Simulation summary

Crystal & Theory & Remark & Result \\
\hline
Fe contact on 3C-SiC(110) & r²SCAN with HSE06 band edges & this method failed its lab check & n-SBH 0.47 eV; p-SBH 1.75 eV \\
1L WS$_2$ covered by amorphous Nb$_{0.8}$Ba$_{0.2}$O$_{2.2}$ & r²SCAN with hybrid band edges & a learned potential made the glass; this method failed its lab check & CBO (Nb$_{0.8}$Ba$_{0.2}$O$_{2.2}$ relative to WS$_2$) 0.543 eV; VBO (barrier for holes) 2.809 eV \\